DFT results

At the r2SCAN meta-GGA level, Na$_{2}$GeOS$_{2}$ (Cmc2$_{1}$) shows a net spin moment of 0.00 μB per atom.
At the HSE06 hybrid DFT level, Cs$_{3}$LuCl$_{6}$ (R$\bar{3}$c) shows a calculated smallest valence-to-conduction band separation at the same k-point of 6.49 eV, a mass density of 3.25 g/cm³ and an energy relative to competing phases of -19 meV atom⁻¹.
At the r2SCANh level, BaZn(CO$_{3}$)$_{2}$ (R$\bar{3}$) shows a net spin moment of 0.00 μB per atom.
According to DFT (PBE), CsLi$_{5}$Te$_{2}$Cl$_{2}$ (C222) has a net spin moment of 0.00 μB per atom.
According to r2SCAN meta-GGA, Pd$_{2}$Au$_{7}$In$_{3}$ (P4/mmm) has a formation enthalpy of -0.25 eV atom⁻¹.
At the a learned potential, on a structure that the potential relaxed and DFT didn't level, LiGdO$_{2}$ (Cmc2$_{1}$) shows a MLIP-relaxed volume (no DFT relaxation) of 11.11 Å3/atom, a MLIP formation energy (MLIP-relaxed structure, no DFT relaxation) of -3.123 eV atom⁻¹ and a machine-learned force field energy above the hull of competing phases (MLFF-optimised geometry, not optimised by DFT) of 42 meV atom⁻¹.
According to a fit to the RPA's screening (on r2SCAN's bands), rutile GeO2 (P42/mnm) has a reciprocal screening length of 1.52 Å⁻¹.
At the r2SCAN meta-GGA level, LiSi$_{2}$B (P4$_{2}$/mnm) shows a mass density of 2.31 g/cm³, an energy relative to competing phases of 120 meV atom⁻¹ and a cohesive energy of 4.32 eV atom⁻¹.